First-principles data

crystal	functional	shortest distance across [Å]	interface dipole [eV]
orthorhombic Zr₃AlN(001) on orthorhombic BaPdS₂(010)	r2SCAN+rVV10	2.54	0.598
orthorhombic zirconium pentatelluride (010) on cubic aluminum arsenide (111)A	r2SCAN+rVV10	2.60	-0.363